First-principles data

O3Pb2 (space group P2_1/c, #14), +3% axial strain in the [100] direction by DFT-r2SCAN → lowest q = 0 optical phonon frequency ν_opt (minus sign if imaginary) 38.19 cm-1, orientationally averaged electronic relative permittivity εr,∞ 6.513, polarization-averaged long-wavelength refractive index 2.552
ordered Mg0.25Cd0.25Hg0.5Se (space group I-42m, #121), -0.8% axial strain in the [100] direction by PET-OMAD-S+D3(BJ) (machine-learned potential) → lowest q = 0 optical phonon frequency ν_opt (minus sign if imaginary) 13.86 cm-1
Mo2TaZr (space group Fm-3m, #225) by DFT-PBEsol → DOS near EF (about ±0.2 eV) 1.129 states/eV per atom, mean Fermi velocity ⟨vF⟩ 5.365 10⁵ m/s, G_Hill 48.34 GPa, Hill-averaged Young's modulus 134.4 GPa, elastic stiffness coefficient c11 306.1 GPa, elastic stiffness coefficient c12 151.2 GPa
ordered CaMg2S0.5Se2.5 (space group P-1, #2) by DFT-r2SCAN → E_f -1.75 eV per atom
ordered Ba0.5Sr0.5Au2 (space group Immm, #71) by r2SCAN+rVV10 → E_f -0.75 eV per atom
ordered Sc0.5Al0.25Ga0.25N (space group C2/m, #12), biaxial ε∥ = +1.2%, (001) plane by DFT-PBEsol → lowest q = 0 optical phonon frequency ν_opt (minus sign if imaginary) 125.4 cm-1, orientationally averaged electronic relative permittivity εr,∞ 8.499, polarization-averaged long-wavelength refractive index 2.915
Br4I2K2Te (space group I4/m, #87), biaxial ε∥ = -3%, (001) plane by DFT-PBEsol → strain-induced change in total energy 3.416 meV/atom, average in-plane stress (tensile positive) -0.578 GPa
Cu2MgS4Si (space group Pmn2_1, #31), biaxial ε∥ = +1%, (001) plane by r2SCAN+D4 → orientationally averaged electronic relative permittivity εr,∞ 5.991, polarization-averaged long-wavelength refractive index 2.448
MoPd2 (space group I4/mmm, #139) by DFT-PBEsol → DOS near EF (about ±0.2 eV) 0.872 states/eV per atom, mean Fermi velocity ⟨vF⟩ 1.977 10⁵ m/s, free-carrier plasma energy averaged over all directions 2.709 eV, Drude ħω_p (ab-plane component) 2.501 eV, Drude plasma frequency for light polarized along c 3.083 eV, direction-averaged ρλ 19.39 10⁻¹⁶ Ω m²
Heusler alloy GeRu2Ti by DFT-r2SCAN (remark: without LO-TO splitting) → top zone-centre optical mode 251 cm-1
GaLa4Mg3 (space group R-3m, #166) by DFT-PBEsol → lowest q = 0 optical phonon frequency ν_opt (minus sign if imaginary) 65.89 cm-1
C3Ge5 (space group R3m, #160) by rev-vdW-DF2 → DOS near EF (about ±0.2 eV) 0.160 states/eV per atom
ordered CaCuSb0.75As0.25 (space group I4mm, #107) by r2SCAN+SOC → volume per atom 22.1 Å3/atom
Ag5Ba2BiSe6 (space group C2/m, #12) by DFT-PBEsol → E_f -0.71 eV per atom
ordered In0.5Ga0.25Al0.25Sb (space group I-42m, #121) by DFT-PBEsol → bulk modulus B 47 GPa
ordered Mg0.5Zn0.25Cd0.25Se (space group Cm, #8) by PET-OMat-S (machine-learned potential) → bulk modulus B 47 GPa
Br6IrLiRb2 (space group P-3m1, #164), biaxial ε∥ = +2.4%, (11-20) plane by DFT-PBEsol → volume per atom 30.7 Å3/atom
HfS (space group I4_1md, #109), using the TiS cell parameters by DFT-HSE06 (remark: without LO-TO splitting) → top zone-centre optical mode 444 cm-1
CuLaMgZn (space group F-43m, #216) by DFT-PBEsol → room-temperature resistivity 34.9 uOhm cm
NiSn (space group P6_3/mmc, #194), using the IrSn cell parameters by DFT-HSE06 → net spin moment 0.13 Bohr magnetons per atom
Ba2F2OSe2V2 (space group I4/mmm, #139), -0.75% axial strain in the [100] direction by DFT-r2SCAN (remark: not the ground state; doubtful: two programs disagree under PBEsol) → highest spin magnetic moment among all atomic sites 2.357 μB, strain-induced change in total energy 0.430 meV/atom, uniaxial stress σ (positive in tension) -0.941 GPa
NiCu4 (space group I4/m), -2.4% biaxial strain in the (001) plane by EAM (force field) (remark: without LO-TO splitting) → top zone-centre optical mode 259 cm-1
C2NbV2 (space group R-3m, #166) by MACE-MPA-0 (machine-learned potential) → bulk modulus B 230 GPa
LiTe2Y (space group P-3m1, #164) by SCAN+rVV10 → volume per atom 28.3 Å3/atom